Computed values

Cu2PbS4Zn [Pmn21]; PBEsol; density of states within about 0.4 eV of the Fermi energy: 0.397 states/eV per atom; energy difference ΔE with respect to the I-4 phase: 9.32 meV per atom
AuCoSe4 [P21/c], (001) biaxial strain, ε = +2%; SCAN; density of states within about 0.4 eV of the Fermi energy: 0.476 states/eV per atom